r2SCAN predicts that the (100) surface of CsCu5Se3 (Pmma) (5.0 Å film) has a surface energy of 0.44 J/m2.
HSE06 gives the Co4Ga3Ge(110) surface (#123) (t_film = 4.0 Å) (remark: doubtful: it includes the strain energy of another functional's geometry) a surface energy of 0.74 J/m2.